Calculated properties

Cs2HgSeBr6 in I4/mmm; r²SCAN+rVV10; mean electron mass: 0.37 m_e
Li4PbSnO6 in C2; r2SCAN meta-GGA; field gradient Vzz (Pb): 8.28 ×10²¹ V/m²; field gradient's asymmetry (Pb): 0.30; field gradient Vzz (Sn): 1.62 ×10²¹ V/m²; field gradient's asymmetry (Sn): 0.88
TbDyO2(CN2) in P3m1; r2SCAN meta-GGA; distance to the next valence band: 0.00 eV
IrPt2Au in R-3m; r2SCAN meta-GGA; unscreened plasma energy of free electrons: 6.07 eV; least unscreened plasma energy over polarisations: 4.99 eV; plasmonic quality −ε1/ε2 at 633 nm: 0.79; sunlight absorbed by an opaque piece: 23 %; daylight through a 10 nm film: 17 %; width of hyperbolic range: 0.00 eV
InHfS2 in P3m1; r²SCAN+rVV10; quadrupole coupling size (Hf): 498 MHz; highest NQR line (Hf): 107 MHz
MgMoRu2 in P4/mmm; r2SCAN meta-GGA; energy of formation: -0.1 eV/atom
Sc2BrCl3 in C2/m; r²SCAN+rVV10; volume: 24 Å³/atom
Ba2AgAu4Zn3 in P-4m2; r2SCAN meta-GGA; unscreened plasma energy of free electrons: 4.70 eV; least unscreened plasma energy over polarisations: 3.88 eV; lowest plasmon: 7.64 eV; plasmonic quality −ε1/ε2 at 633 nm: 0.46; sunlight absorbed by an opaque piece: 33 %; daylight through a 10 nm film: 28 %
NiFe(PO4)2 in R3; r²SCAN+U shifted to the HSE06 gap; calculated onset above band gap: 0.02 eV; onset of direct absorption at 10 per μm: 1.58 eV; direct absorption at 589 nm: 28 per μm; efficiency of an ideal solar cell 0.5 μm thick by direct absorption: 32.6 %
Ba3AlO4F in Pnma; r2SCAN meta-GGA; electrons per atom (filled shells, Ba 5p): 5.9; band centre from the valence band top (filled shells, Ba 5p): -10.66 eV; electrons per atom (filled shells, Al 3p): 0.7; band centre from the valence band top (filled shells, Al 3p): -2.31 eV; electrons per atom (filled shells, O 2p): 5.4; band centre from the valence band top (filled shells, O 2p): -1.16 eV
CaAgAuIn in F-43m; r2SCAN meta-GGA; interband ε2 (0.5 eV): 56; interband ε2 (0.75 eV): 45; interband ε2 (1 eV): 38; interband ε2 (1.25 eV): 37; interband ε2 (1.5 eV): 27; interband ε2 (2 eV): 7.6
AgCr2O6 in P-1; r²SCAN+U; energy of formation: -1.4 eV/atom